* (100) Al1 As1 Ge1 Sr2 surface in P2₁/m, #11, 14.6 Å film: r²SCAN IP 3.14 eV
* KLaSSe in R3m, (11-20) surface, 4.3 Å film: HSE06 IP 5.43 eV
* (100) Mg2 S4 Se1 Zn3 surface in Imm2, #44, 7.8 Å film: r²SCAN IP 6.30 eV
* (010) Cs2 Se4 Sr1 Zn2 surface in C2/m, #12, 4.2 Å film: HSE06 IP 4.88 eV